{"compound": "one added water molecule (whole or as two hydroxyls) in amorphous In-Ga oxide (In:Ga = 1:1)", "system": "at a site beside a void where it rests at charge 0 as two hydroxyls, with O bonded to In at 2.12 Å, In at 2.17 Å, and O bonded to Ga at 1.99 Å, Ga at 2.09 Å, In at 2.27 Å", "method": "r²SCAN", "remark": "a learned potential made the glass; not checked against measurements, and a related check on crystals missed; one site in one model; includes a lasting rearrangement of the glass", "E_2OH − E_molecule [eV]": -0.16}
{"compound": "the aqueous reaction Si(OH)(CH3)2(OSiH3) + H2O → Si(OH)2(CH3)2 + SiH3(OH)", "system": "undissociated molecules at 1 mol/L in pure water, no explicit solvent", "method": "PBE0-D3(BJ)/SMD//B3LYP-D4", "remark": "checked against only a few measurements", "ΔrG(25 °C) [kJ mol⁻¹]": 7.6}
{"compound": "diamond cubic Si", "space_group": "#227", "system": "H–H complex (H_i–H_i), charge 0, nearly D2d symmetry, local vibrational mode: the highest of 4, mainly a stretch of H-H", "method": "HSE06 at r2SCAN's lattice", "harmonic vibrational frequency (64-site supercell, single k-point) [cm⁻¹]": 3853}
{"compound": "H2O(a) → OH(a) + H(a) on the Mo(110) surface with a preadsorbed oxygen density of 15.2 atoms/nm²", "system": "simulation cell of 1.12 nm² in the surface plane", "method": "rev-vdW-DF2", "remark": "this method missed its lab check on clean surfaces' barriers; the barrier may be too high, as the path starts above the reactants' lowest state; the surface itself rearranges; the layer rearranges into a higher form than its reference, and a lower one may exist", "transition-state energy relative to the gas-phase reactant [eV]": 3.16, "transition-state destabilisation relative to the clean surface, both energies referenced to the gas (positive = less stable) [eV]": 3.47}
{"compound": "gaseous SiEt(OMe)", "system": "name: ethyl(methoxo)silicon", "method": "CCSD(T)//ωB97X-D3(BJ)", "remark": "not checked against measurements", "IE_v [eV]": 8.26, "ionization energy (adiabatic) [eV]": 7.82, "adiabatic electron affinity (EA_a) [eV]": 0.19, "anion vertical electron detachment energy (VEDE) [eV]": 0.34}
{"compound": "gas-phase dissociative electron attachment e⁻ + PH2(SiMe3) → PH2 + SiMe3⁻", "method": "CCSD(T)//ωB97X-D3(BJ)", "remark": "not checked against measurements", "0 K thermochemical limit for the reaction [eV]": 2.30}
{"compound": "an isolated pair of neutral K and Zn atoms", "system": "lowest electronic state found, spin-unrestricted", "method": "scalar-relativistic r2SCAN", "⟨S²⟩ value at R = 1.8 Å": 0.76, "⟨S²⟩ value at R = 2 Å": 0.76, "⟨S²⟩ value at R = 2.2 Å": 0.76, "⟨S²⟩ value at R = 2.4 Å": 0.75, "⟨S²⟩ value at R = 2.6 Å": 0.76, "⟨S²⟩ value at R = 2.8 Å": 0.76}
{"compound": "VAl3", "space_group": "I4/mmm", "system": "(101) surface, outer planes as cut: Al/V/Al/Al at depths of 0.0/0.9/1.7/2.6 Å, axes: 3.8 × 3.8 × 8.3 Å", "method": "r2SCAN+rVV10//rev-vdW-DF2", "remark": "not checked against measurements", "E_surf (at mid-range chemical potentials) [J/m^2]": 2.44}
{"compound": "amorphous Ga-Zn oxide (Ga:Zn = 1:1)", "system": "Zn atom (bonded to 4 O at 1.95 to 2.08 Å) (the higher in coupling of 2 such), defect-free, quenched sample 2", "method": "r2SCAN with semicore states", "remark": "such values missed their lab check; a learned potential made the glass", "⁶⁷Zn quadrupolar coupling constant C_Q [MHz]": 32.2}
{"compound": "bare TiN(100)", "system": "reaction RuCp2 → C10H9Ru* + H* (by C-H scission, on the surface's metal atoms; RuCp2 = bis(cyclopentadienyl)ruthenium) at a full inhibitor layer of trimethoxy(propyl)silane (bound by Si(nPr)(OMe)3 → SiC5H13O2* + CH3O*; 1.7 per nm²), 1.78 nm² cell, gas at 10 Pa", "method": "transition-state theory on rev-vdW-DF2//r2SCAN+rVV10", "remark": "not checked against measurements; assumes that the H is carried off; no saddle was found; the products lie above the transition state; with estimated vibrations", "lg(r_net / s⁻¹) per site, competing pathways excluded, T = 150 °C": -21.2, "lg(r_net / s⁻¹) per site, competing pathways excluded, T = 250 °C": -16.9, "lg(r_net / s⁻¹) per site, competing pathways excluded, T = 350 °C": -14.0}
{"compound": "zinc-blende SiGe", "system": "C at an interstitial site (C_i), ordered alloy, total magnetic moment 1 μB for q = +1 and 0 μB for q = 0", "method": "HSE", "remark": "such values missed their lab check", "energy released on relaxing charge state +1 from the equilibrium geometry of charge state 0 to its own [eV]": 0.10, "S (q = +1, from the q = 0 geometry)": 4.1, "effective phonon energy at charge +1, +1/0 configuration coordinate [meV]": 25, "energy released on relaxing charge state 0 from the equilibrium geometry of charge state +1 to its own [eV]": 0.11, "S (q = 0, from the q = +1 geometry)": 4.1, "effective phonon energy at charge 0, +1/0 configuration coordinate [meV]": 27}
{"compound": "InGaZnO4", "space_group": "P2/m", "system": "Fe on Ga's site, Ga and Zn ordered in rows, charge +1, spin 2, about Cs symmetry, nucleus: O with 1 Fe at 1.81 Å and 3 In at 2.33 to 2.34 Å, 1.81 Å from the atom with the most spin", "method": "HSE", "PAW-sphere p spin population of the atom [electrons]": -0.016}